{"compound": "Bi5Cs3O9", "space_group": "P31m, trigonal", "system": "(10-12)-oriented surface", "method": "r2SCAN+rVV10", "remark": "perhaps lowered by a distortion", "E_surf [J/m2]": 0.27}
{"compound": "Re6C2N", "space_group": "Cmcm, orthorhombic", "system": "(001)-oriented surface", "method": "DFT (r2SCAN)", "E_surf [J/m2]": 2.93}
{"compound": "MgLu2O4", "space_group": "Fd-3m, cubic", "system": "(100)-oriented surface", "method": "DFT (r2SCAN)", "E_surf [J/m2]": 1.25}
{"compound": "ScAlF6", "space_group": "Fm-3m", "system": "(100) surface", "method": "DFT (r2SCAN)", "E_surf [J/m2]": 0.77}
{"compound": "La2Y5Hf6N15", "space_group": "Cm", "system": "(110) surface", "method": "DFT (r2SCAN)", "E_surf [J/m2]": 1.78}
{"compound": "Ag14Pd3Eu2", "space_group": "R-3m, rhombohedral", "system": "(02-21)-oriented surface", "method": "DFT (r2SCAN)", "E_surf [J/m2]": 1.02}
{"compound": "AlCoSi", "space_group": "F-43m, cubic", "system": "(110)-oriented surface, ISPIN = 1", "method": "DFT (r2SCAN)", "E_surf [J/m2]": 1.77}
{"compound": "ScCuSb", "space_group": "P63mc", "system": "(0001) surface", "method": "DFT-PBEsol", "E_surf [J/m2]": 1.19}